Simulation summary

We ran r2SCAN on VMnRuGa [P4mm] and found that its average interband dielectric loss factor ε″ over the 800–2500 nm band is 22.
We ran r2SCAN on LaRhSi2 [Pnma] and found that its average interband dielectric loss factor ε″ over the 800–2500 nm band is 38.
When YRu2IrB [P4/mmm] is calculated with r2SCAN, the average interband dielectric loss factor ε″ over the 800–2500 nm band is 23.
When Hf2Cu2Sn [Cmmm] is calculated with r2SCAN, the average interband dielectric loss factor ε″ over the 800–2500 nm band is 29.
We ran r2SCAN on Hf4InAlN2 [P-6m2] and found that its average interband dielectric loss factor ε″ over the 800–2500 nm band is 23.
We ran r2SCAN+rVV10 on Sc5Te6 [C2/m] and found that its average interband dielectric loss factor ε″ over the 800–2500 nm band is 6.1.
We ran r2SCAN on Y2PdAl8 [P4/mmm] and found that its average interband dielectric loss factor ε″ over the 800–2500 nm band is 22.
We ran r2SCAN on Sc2Ni3Si4 [Cmce] and found that its average interband dielectric loss factor ε″ over the 800–2500 nm band is 36.
We ran r2SCAN on Yb2FeAl3 [R-3m] and found that its average interband dielectric loss factor ε″ over the 800–2500 nm band is 45.
We ran r2SCAN on CuAu5Zn4 [P4/mmm] and found that its average interband dielectric loss factor ε″ over the 800–2500 nm band is 19.
We ran r2SCAN+rVV10 on Cs2OsP2 [Ibam] and found that its average interband dielectric loss factor ε″ over the 800–2500 nm band is 1.7.
We ran r2SCAN on La3Cu2Au [P-3m1] and found that its average interband dielectric loss factor ε″ over the 800–2500 nm band is 23.
When Ni2RhPd [I4/mmm] is calculated with r2SCAN, the average interband dielectric loss factor ε″ over the 800–2500 nm band is 53.
We ran r2SCAN on Sc6RuSb2 [P-62m] and found that its average interband dielectric loss factor ε″ over the 800–2500 nm band is 33.
When Sn2AsS [R-3m] is calculated with r2SCAN, the average interband dielectric loss factor ε″ over the 800–2500 nm band is 3.7.
We ran r2SCAN on AgAu5Bi [P4/mmm] and found that its average interband dielectric loss factor ε″ over the 800–2500 nm band is 44.
We ran r2SCAN on Ba2ZnGe3 [Fmmm] and found that its average interband dielectric loss factor ε″ over the 800–2500 nm band is 15.
When ZrCu3Ge2 [C2/m] is calculated with r2SCAN, the average interband dielectric loss factor ε″ over the 800–2500 nm band is 34.
When TiTa4Ir5 [P4/mmm] is calculated with r2SCAN, the average interband dielectric loss factor ε″ over the 800–2500 nm band is 20.
We ran r2SCAN on Nb5Cr4Ru [P4/mmm] and found that its average interband dielectric loss factor ε″ over the 800–2500 nm band is 32.
We ran r2SCAN on YHfCu4 [P4/mmm] and found that its average interband dielectric loss factor ε″ over the 800–2500 nm band is 24.
We ran r2SCAN on Hf8In [I4/mmm] and found that its average interband dielectric loss factor ε″ over the 800–2500 nm band is 48.
We ran r2SCAN on Sm2Ru5Ga9 [I4/mmm] and found that its average interband dielectric loss factor ε″ over the 800–2500 nm band is 21.
When Mg2AlSi2 [P-1] is calculated with r2SCAN, the average interband dielectric loss factor ε″ over the 800–2500 nm band is 31.